Simulation summary

1. Mg3Pt2Hg (P4/mmm): r²SCAN states at the Fermi level per eV per atom of its element (Pt 5d) 0.15, states at the Fermi level per eV per atom of its element (Hg 5d) 0.011
2. Pd3Pt4In2 (C2/m): r²SCAN states at the Fermi level per eV per atom of its element (Pd 4d) 0.50, states at the Fermi level per eV per atom of its element (Pt 5d) 0.53, states at the Fermi level per eV per atom of its element (In 5s) 0.056, states at the Fermi level per eV per atom of its element (In 5p) 0.20
3. YRhSi3 (Cmmm, no. 65): r²SCAN states at the Fermi level per eV per atom of its element (Y 4d) 0.65, states at the Fermi level per eV per atom of its element (Rh 4d) 0.46, states at the Fermi level per eV per atom of its element (Si 3p) 0.28
4. Mo3B2 (P4/mbm): r²SCAN states at the Fermi level per eV per atom of its element (Mo 4d) 0.69, states at the Fermi level per eV per atom of its element (B 2p) 0.098